Computed values

Compound & Space group & System & Method & Remark & Result \\
\hline
monoclinic SrPt$_3$P & C2/m, No. 12 & point defect Ba$_{Sr}$, sublattice concentration 1/6 & rev-vdW-DF2 & - & N(E) within ~0.4 eV of E$_F$ 0.392 states/eV per atom \\
tetragonal HfNi$_2$Si$_2$ & I4/mmm, No. 139 & point defect Bi$_{Ni}$, Bi doping level: 10% & GGA-PBEsol & - & N(E) within ~0.4 eV of E$_F$ 0.418 states/eV per atom \\
rhombohedral CdSe & R3m, No. 160 & point defect V$_{Cd}^{0}$ (site 3 of 3), supercell size: 24 atoms, chemical potential limit: Se-rich & DFT-LDA & doubtful: it includes the strain energy of another functional's geometry & formation energy 2.55 eV \\
monoclinic AuIn$_8$Bi$_2$(100) surface & C2/m, No. 12 & thickness t = 8.5 Å & HSE & doubtful: it includes the strain energy of another functional's geometry & surface formation energy 0.34 J/m² \\
tetragonal GeSiO$_4$ & P-42$_1$m, No. 113 & point defect V$_{Ge}^{0}$, calculated in a cell of 24 atoms & PBEsol+D3 & doubtful: the moment doesn't fit the electron count, so bands are partly filled on this k-mesh & net spin magnetization integrated over the cell 3.656 Bohr magnetons; largest local magnetic moment (spin contribution) 0.345 Bohr magnetons \\
AcLaS4 & Cm & (010) surface, 10.3 Å film & HSE & - & calculated direct gap E$_g$,dir 3.026 eV \\
chalcopyrite ZnGeAs$_2$ & I-42d, No. 122 & - & rev-vdW-DF2 & - & calculated electronic gap between occupied and empty levels 0.058 eV \\
trigonal Hf$_3$S$_5$Te & P3m1, No. 156 & point defect As$_{S}$ (site 3 of 5), sublattice concentration 1/20 & PET-MAD-S 1.6 (machine-learned potential) & doubtful: it includes the strain energy of another functional's geometry & ΔE$_{sub}$ 2.67 eV \\